| Compound | Space group | Case | Functional | Electronic DOS in a window of about ±0.4 eV centered on the Fermi energy [states/eV per atom] |
|---|---|---|---|---|
| zirconium tin silicide (Zr₅Sn₃Si) | P6₃/mcm | In on the Sn site, sublattice concentration 1/12 | r2SCAN | 0.584 |
| HfZr2Se2Te4 | P1 | As substituting for Te (site 1 of 4), 1 in 16 | r2SCAN | 0.165 |